Calculated properties

With DFT-r2SCAN, we obtain for Cu₃SbSe₄ in P-43m a reflectance (450 nm) of 33 %, a reflectance (550 nm) of 26 %, a reflectance (633 nm) of 29 % and a reflectance (650 nm) of 29 %.

Calculations on IrVI₆ in P-31m with r2SCAN+U+rVV10 yield an electrons per atom (filled shells, Ir 5d) of 7.8, a band centre from the valence band top (filled shells, Ir 5d) of -2.50 eV, an electrons per atom (filled shells, V 3d) of 3.6, a band centre from the valence band top (filled shells, V 3d) of -1.90 eV, an electrons per atom (filled shells, I 5p) of 5.2 and a band centre from the valence band top (filled shells, I 5p) of -2.30 eV.

Calculations on 151Eu Mössbauer spectroscopy of EuZn₂Ge₂ in I4/mmm with DFT-r2SCAN yield an isomer shift against EuF3 (Eu) of -11.2 mm/s, a quadrupole coupling (Eu) of 5.25 mm/s, a field gradient Vzz (Eu) of 4.18 ×10²¹ V/m² and a field gradient's asymmetry (Eu) of 0.00.

With DFT-r2SCAN, we obtain for Sr2Pd3CuSi4 in P-4m2 a width of hyperbolic range of 0.00 eV and a mean interband ε2 from 800 to 2500 nm of 34.

Calculations on Sr₂Pt₄ZnIn₃ in P-4m2 with DFT-r2SCAN yield a width of hyperbolic range of 0.00 eV and a mean interband ε2 from 800 to 2500 nm of 36.

With DFT-r2SCAN, we obtain for Pd₂MnIn in P4/mmm a states at the Fermi level of 0.37 per eV per atom.

Calculations on W₂RhPt₆ in C2/m with DFT-r2SCAN yield an interband ε2 (0.5 eV) of 138, an interband ε2 (0.75 eV) of 86, an interband ε2 (1 eV) of 62, an interband ε2 (1.25 eV) of 49, an interband ε2 (1.5 eV) of 41 and an interband ε2 (2 eV) of 32.

With DFT-r2SCAN, we obtain for MgZnGa in Amm2 an interband ε2 (3 eV) of 15 and an interband ε2 (5 eV) of 2.9.

Calculations on V₄SiC₂As in P-6m2 with DFT-r2SCAN yield a unscreened plasma energy of free electrons of 3.85 eV, a lowest plasmon of 22.01 eV, a plasmonic quality −ε1/ε2 at 633 nm of 0.02, a sunlight absorbed by an opaque piece of 43 %, a daylight through a 10 nm film of 26 % and a width of hyperbolic range of 0.00 eV.

With r2SCAN + spin-orbit coupling, we obtain for Cs₂KCa₂Cl₇ in I4/mmm a r2SCAN gap with the coupling of 5.78 eV.

Calculations on Pd₃SnSb in Cm with DFT-r2SCAN yield a states at the Fermi level of 0.36 per eV per atom.

Calculations on SrIrSi in Cmce with DFT-r2SCAN yield a unscreened plasma energy of free electrons of 3.16 eV, a least unscreened plasma energy over polarisations of 0.82 eV, a lowest plasmon of 13.75 eV, a plasmonic quality −ε1/ε2 at 633 nm of 0.21, a sunlight absorbed by an opaque piece of 53 % and a daylight through a 10 nm film of 50 %.

With DFT-HSE06, we obtain for CuSO₄·3H₂O in Cc a calculated least direct gap of 4.41 eV.

With DFT-r2SCAN, we obtain for CrB-type ZrPd (remark: metallic, and in good metals electrons carry most of the heat) a bulk over shear modulus of 4.02, a longitudinal sound speed of 4.76 km/s, a transverse sound speed of 2.06 km/s, a mean sound speed of 2.33 km/s, a Debye temperature of 259 K and a minimum lattice thermal conductivity of 0.69 W/(m K).

With r2SCAN+rVV10, we obtain for K₂CeNp₂S₆ in C2/m a mean Bader charge (K) of 0.82 e, a mean Bader charge (Ce) of 1.92 e, a mean Bader charge (Np) of 1.93 e and a mean Bader charge (S) of -1.24 e.

With r2SCAN+rVV10, we obtain for C₉H₁₀N₂S in P-1 an electron mass (at 3° from [011]) of 1.3 m_e, an electron mass (at 16° from the normal to the bc plane) of 2.9 m_e and an electron mass (at 21° from [01−1]) of 11 m_e.

Calculations on La₂Pd₄InSn in P-3m1 with DFT-r2SCAN yield an electrons per atom (filled shells, La 5d) of 2.0, a band centre from the Fermi level (filled shells, La 5d) of -2.49 eV, an electrons per atom (filled shells, La 4f) of 0.2, a band centre from the Fermi level (filled shells, La 4f) of -2.32 eV, an electrons per atom (filled shells, Pd 4d) of 9.3 and a band centre from the Fermi level (filled shells, Pd 4d) of -3.16 eV.

Calculations on Zn2GaV3O11 in P-1 with DFT-HSE06 yield a calculated band gap of 4.2 eV.

With r2SCAN+U, we obtain for Li₂Fe(PO₄)₂ in P-1 a formation energy of -2.3 eV/atom.

Calculations on MnZn2 in P-62m with DFT-r2SCAN yield a resistivity times mean free path along worst axis of 19.5 ×10⁻¹⁶ Ω m².

With DFT-r2SCAN, we obtain for NpNi2 in Fd-3m a mean Bader charge (Np) of 0.98 e and a mean Bader charge (Ni) of -0.49 e.

Calculations on YRu₃Si₂ in P6/mmm with DFT-r2SCAN yield a mean Bader charge (Y) of 1.82 e, a mean Bader charge (Ru) of -0.88 e and a mean Bader charge (Si) of 0.41 e.

With DFT-r2SCAN, we obtain for PdZr₂S₄ in Cm a mean Bader charge (Pd) of 0.09 e, a mean Bader charge (Zr) of 2.11 e and a mean Bader charge (S) of -1.08 e.

With DFT-r2SCAN, we obtain for MgV₂O₆ in C2/c a gap slope with pressure of -6.5 meV/GPa, a calculated gap slope with log volume of 0.38 eV, a calculated least direct gap slope with log volume of 0.11 eV and a hydrostatic bulk modulus of 59.0 GPa.